Simulation summary

According to r2SCAN ΔSCF on r2SCAN+rVV10 geometries, a Ta atom (bonded to 5 N) of intact adsorbed Ta(NMe2)5 on clean Si(100)-p(2×2) surface with asymmetric dimers (coverage 0.85 per nm²) (remark: not checked against measurements; partly dissociated, with a bond stretched by over 18%; at best metastable, as a reacted form is lower; less sure for a transition metal in a compound) has an initial-state part of the Ta 4f7/2 shift (relative to Ta bonded to 5 N in gaseous Ta(NMe2)5) of 3.74 eV. According to r2SCAN ΔSCF on r2SCAN+rVV10 geometries, a Ta atom (in C8H24N4Ta; bonded to 4 N, and to O of the surface) of reacted Ta(NMe2)5 (split into C8H24N4Ta (on Al and O) and C2H6N (on Al)) on bare (0001) surface of α-Al2O3 (coverage 0.73 per nm²) (remark: not checked against measurements; other products may be lower; less sure for a transition metal in a compound) has an initial-state part of the Ta 4f7/2 shift (relative to Ta bonded to 5 N in gaseous Ta(NMe2)5) of 2.45 eV. According to r2SCAN ΔSCF on r2SCAN+rVV10 geometries, a Ta atom (in C10H31N5Ta, which has no bond to the surface; bonded to 5 N) of reacted Ta(NMe2)5 (turned into C10H31N5Ta (with H from the slab, with no bond to the surface)) on Ru(0001) slab with H adatoms in threefold fcc sites at full monolayer coverage (coverage 0.99 per nm²) (remark: not checked against measurements; other products may be lower; less sure for a transition metal in a compound) has an initial-state part of the Ta 4f7/2 shift (relative to Ta bonded to 5 N in gaseous Ta(NMe2)5, after adding the adsorbate-free surface's work function) of 3.08 eV.